Calculated properties

[transition-state theory on optB88-vdW//r2SCAN+rVV10] amorphous HfO2 film surface with an areal OH density of 6.7/nm², HfCl4 adsorbed on a full inhibitor layer of pivalic acid (bound by tBuCOOH + OH* → C5H9O2* + H2O; 3.3 per nm²), less one molecule per cell,, 1.19 nm² cell (remark: not checked against measurements; one patch of a glass that a learned potential made; with estimated vibrations): Arrhenius activation energy for molecular desorption (250 °C) = 1.94 eV, log10(k_des/s⁻¹) for molecular desorption at 150 °C = -4.9, log10(k_des/s⁻¹) for molecular desorption at 250 °C = -0.5, log10(k_des/s⁻¹) for molecular desorption at 350 °C = 2.5
[transition-state theory on optB88-vdW//r2SCAN+rVV10] TiN(111), with a full layer of O in the places of the next N, and H on one O in three, carrying the product of O-H* + Mo(NMe2)4 → O-Mo(NMe2)3* + HNMe2, H2 adsorbed, 0.93 nm² cell (remark: not checked against measurements; the precursor's own reaction is doubtful): Arrhenius activation energy for molecular desorption (250 °C) = 0.07 eV, log10(k_des/s⁻¹) for molecular desorption at 150 °C = 12.3, log10(k_des/s⁻¹) for molecular desorption at 250 °C = 12.5, log10(k_des/s⁻¹) for molecular desorption at 350 °C = 12.6, log10(k_des/s⁻¹) for molecular desorption at 450 °C = 12.6
[transition-state theory on rev-vdW-DF2//r2SCAN+rVV10] amorphous SiO2 with 4.1 OH per nm², (1,3-cyclohexadiene)(methylcyclopentadienyl)iridium adsorbed, 1.45 nm² cell (remark: not checked against measurements; one patch of a glass that a learned potential made; the slab has a lower form): Arrhenius activation energy for molecular desorption (250 °C) = 0.88 eV, log10(k_des/s⁻¹) for molecular desorption at 150 °C = 7.4, log10(k_des/s⁻¹) for molecular desorption at 250 °C = 9.4, log10(k_des/s⁻¹) for molecular desorption at 350 °C = 10.8, log10(k_des/s⁻¹) for molecular desorption at 450 °C = 11.7
[transition-state theory on ωB97M-V//r2SCAN+rVV10] OH-functionalized 4H-SiC(0001) with one group on each top-layer Si atom, tetrakis(tert-butoxo)hafnium adsorbed, 1.80 nm² cell (remark: not checked against measurements; on the hexagonally stacked one of this polytype's two terraces): Arrhenius activation energy for molecular desorption (250 °C) = 0.86 eV, log10(k_des/s⁻¹) for molecular desorption at 150 °C = 9.1, log10(k_des/s⁻¹) for molecular desorption at 250 °C = 11.1, log10(k_des/s⁻¹) for molecular desorption at 350 °C = 12.4
[transition-state theory on rev-vdW-DF2//r2SCAN+rVV10] bare W(110), tetrakis(dimethylamido)hafnium adsorbed on a full inhibitor layer of (3-aminopropyl)triethoxysilane (bound by APTES → SiC7H18NO2* + C2H5O*; 1.3 per nm²), less one molecule per cell,, 1.48 nm² cell (remark: not checked against measurements; the inhibitors move aside, over an unknown barrier; with estimated vibrations): Arrhenius activation energy for molecular desorption (250 °C) = 2.10 eV, log10(k_des/s⁻¹) for molecular desorption at 150 °C = -1.4, log10(k_des/s⁻¹) for molecular desorption at 250 °C = 3.4, log10(k_des/s⁻¹) for molecular desorption at 350 °C = 6.7
[transition-state theory on rev-vdW-DF2//r2SCAN+rVV10] hydroxylated h-La2O3(0001) with 10.0 OH nm⁻², HfCl4 adsorbed on a full inhibitor layer of butanethiol (bound by BuSH + OH* → C4H9S* + H2O; 5.8 per nm²), less one molecule per cell,, 1.20 nm² cell (remark: not checked against measurements; the slab has a lower form; the surface has many forms, and lower ones may exist; with estimated vibrations): Arrhenius activation energy for molecular desorption (250 °C) = 0.38 eV, log10(k_des/s⁻¹) for molecular desorption at 150 °C = 11.9, log10(k_des/s⁻¹) for molecular desorption at 250 °C = 12.8
[transition-state theory on optB88-vdW//r2SCAN+rVV10] clean iridium (111) surface, HfCl4 adsorbed on a full inhibitor layer of (dimethylamino)trimethylsilane (bound by SiMe3(NMe2) → SiC5H14N* + ½ H2; 1.9 per nm²), less one molecule per cell,, 1.59 nm² cell (remark: not checked against measurements; with estimated vibrations): Arrhenius activation energy for molecular desorption (250 °C) = 2.14 eV, log10(k_des/s⁻¹) for molecular desorption at 150 °C = -8.2, log10(k_des/s⁻¹) for molecular desorption at 250 °C = -3.3, log10(k_des/s⁻¹) for molecular desorption at 350 °C = 0.0
[transition-state theory on HSE06-D3(BJ)//r2SCAN+rVV10] amorphous WO3 with 4.1 OH per nm² (a model of tungsten's native oxide), carrying the product of O-H* + Ru(dmbd)(CO)3 → O-Ru(CO)3(dmbd·H)*, H2 adsorbed, 1.46 nm² cell (remark: not checked against measurements; one patch of a glass that a learned potential made): Arrhenius activation energy for molecular desorption (250 °C) = 0.06 eV, log10(k_des/s⁻¹) for molecular desorption at 150 °C = 12.4, log10(k_des/s⁻¹) for molecular desorption at 250 °C = 12.5, log10(k_des/s⁻¹) for molecular desorption at 350 °C = 12.6, log10(k_des/s⁻¹) for molecular desorption at 450 °C = 12.7
[transition-state theory on r2SCAN+rVV10] clean ruthenium (0001) surface, tricarbonyl(trimethylenemethane)ruthenium adsorbed on a full inhibitor layer of 1-hexene (bound by BuCHCH2 → C6H11* + ½ H2; 4.4 per nm²), less one molecule per cell,, 1.57 nm² cell (remark: not checked against measurements; it binds more strongly between the inhibitors; rates may be too high at low temperature; with estimated vibrations): Arrhenius activation energy for molecular desorption (250 °C) = 0.87 eV, log10 A (s⁻¹), molecular desorption, 250 °C = 17.6, log10(k_des/s⁻¹) for molecular desorption at 150 °C = 7.1, log10(k_des/s⁻¹) for molecular desorption at 250 °C = 9.2, log10(k_des/s⁻¹) for molecular desorption at 350 °C = 10.5
[transition-state theory on optB88-vdW//r2SCAN+rVV10] clean copper (111) surface, H2O adsorbed on a full inhibitor layer of diethyl sulfide (bound by Et2S → C4H9S* + ½ H2; 2.7 per nm²), 1.48 nm² cell (remark: r2SCAN+rVV10 missed its lab check on layers' densities and losses): Arrhenius activation energy for molecular desorption (250 °C) = 0.30 eV, log10(k_des/s⁻¹) for molecular desorption at 150 °C = 11.6, log10(k_des/s⁻¹) for molecular desorption at 250 °C = 12.3, log10(k_des/s⁻¹) for molecular desorption at 350 °C = 12.7, log10(k_des/s⁻¹) for molecular desorption at 450 °C = 13.0
[transition-state theory on r2SCAN+rVV10] rutile SnO2(110), hydroxylated (terminal OH: 4.7 nm⁻², bridging OH: 4.7 nm⁻²), bis(cyclopentadienyl)ruthenium adsorbed, 1.29 nm² cell (remark: not checked against measurements; an electron probably moves on adsorption; sensitive to the slab's thickness): Arrhenius activation energy for molecular desorption (250 °C) = 0.59 eV, log10 A (s⁻¹), molecular desorption, 250 °C = 16.4, log10(k_des/s⁻¹) for molecular desorption at 150 °C = 9.4, log10(k_des/s⁻¹) for molecular desorption at 250 °C = 10.7, log10(k_des/s⁻¹) for molecular desorption at 350 °C = 11.6, log10(k_des/s⁻¹) for molecular desorption at 450 °C = 12.2
[transition-state theory on optB88-vdW//r2SCAN+rVV10] amorphous MoO3 with 4.1 × 10¹⁴ OH/cm² (model of Mo native oxide), bis(ethylcyclopentadienyl)ruthenium adsorbed on a full inhibitor layer of bis(dimethylamino)dimethylsilane (bound by SiMe2(NMe2)2 + H* → SiC4H12N* + C2H7N; 2.0 per nm²), less one molecule per cell,, 1.46 nm² cell (remark: not checked against measurements; one patch of a glass that a learned potential made; the adsorbed precursor is ionized, so this holds only at about one per cell; with estimated vibrations): Arrhenius activation energy for molecular desorption (250 °C) = 1.19 eV, log10(k_des/s⁻¹) for molecular desorption at 150 °C = 4.0, log10(k_des/s⁻¹) for molecular desorption at 250 °C = 6.7, log10(k_des/s⁻¹) for molecular desorption at 350 °C = 8.6